- wurtzite AlN (space group P63mc), Y on Al's site next to a vacancy of Al, charge -2, spin 1/2, about Cs symmetry, nucleus: N with 4 Al at 1.87 to 2.23 Å, 2.82 Å from the atom with the most spin: DFT-HSE06 isotropic ¹⁴N hyperfine coupling a 9.71 MHz, axial ¹⁴N hyperfine coupling b (A∥ = a + 2b) 3.18 MHz, quadrupole coupling eQVzz/h of ¹⁴N 0.43 MHz, field-gradient asymmetry η 0.22, net spin on the atom (in its Voronoi cell) 0.059 electrons, net s spin on the atom (in its PAW sphere) 0.004 electrons